First-principles data

| Formula | System | Functional | Remark | Quadrupole coupling C_Q of ¹⁷O [MHz] |
|---|---|---|---|---|
| amorphous InGaZnO4 (cooled at 270 K/ps) | O atom (bonded to 1 In, 1 Ga and 2 Zn; 2.84 Å from the defect) at an O vacancy holding two H (charge 0; as two H on metals; the missing O was bonded to 1 In, 1 Ga and 2 Zn; nearest metals Ga at 1.9 Å, Zn at 2.1 Å, Zn at 3.1 Å, In at 3.3 Å and In at 3.4 Å) | LAK on r2SCAN geometries | such values missed their lab check; a learned potential made the glass; includes a lasting rearrangement of the glass | 2.75 |